DFT results

| compound | space group | system | theory | remark | electron affinity χ [eV] |
|---|---|---|---|---|---|
| rubidium nickel oxide Rb3NiO2 | - | slab model of the (100) surface, about 9 Å thick | MS-B86bl | - | 1.2 |
| hafnium tin sulfide HfSnS4 | P21/m | two-dimensional (2D) nanosheet, 2 layers | r2SCAN+D3(BJ) | - | 5.2 |
| Ga6P5As(10-10) surface | P31m | 17.4 Å film | SOGGA | - | 3.9 |
| ordered Sn0.2Ge0.8Te(010) surface | Cm | 4.2 Å film | DFT (PBEsol) | - | 4.0 |
| Cd2OS(110) surface | Cmc21 | 7.0 Å film | r2SCAN+SOC | doubtful: the cells may differ in a second way, such as a distortion that only some of them made, so their differences needn't come from the stated change | 4.5 |
| lanthanum nickel platinum oxide La2NiPtO6 | P21/c | (010) surface plane, 11.3 Å film | r2SCAN+rVV10 | - | 5.2 |
| KCaBrI2(010) surface | P21/m | 9.2 Å film | DFT (PBEsol) | - | 2.3 |
| ScCuSe2 | P3m1 | (11-20) surface, 15.5 Å film | HSE06 hybrid DFT | - | 3.6 |
| ordered Sn0.4Ge0.2Si0.4(100) surface | C2/m | 10.4 Å film, hydrogen-capped | DFT-LDA | - | 3.9 |
| CsK2Br3 | Immm | (010) surface, 3.4 Å film | HSE06 hybrid DFT | - | 1.3 |
| ZnMoO4 | - | sheet | HSE06 hybrid DFT | - | 4.3 |
| ordered Mg0.5Cd0.5S0.5Se0.5(11-20) surface | P3m1 | 8.3 Å film | HSE06 hybrid DFT | - | 3.6 |
| C3NH5Br | P-1 | two-dimensional (2D) nanosheet, 2 layers | r2SCAN+rVV10 | - | 2.9 |
| GaAlBAs3(010) surface | Cm | 9.4 Å film | HLE17 | - | 4.9 |
| K3H2F | Immm | (100) surface, 5.8 Å film | r2SCAN+rVV10 | - | 0.5 |
| KLiZnTe2 | I-4m2 | (100) surface, 4.3 Å film | r2SCAN+D3(BJ)-ATM | - | 2.4 |